Simulation summary

Hf1 Pt1 S1 Se3 Te2 Zr1 [Cm] / HSE06+D3(BJ) / computed band-gap energy 0.74 eV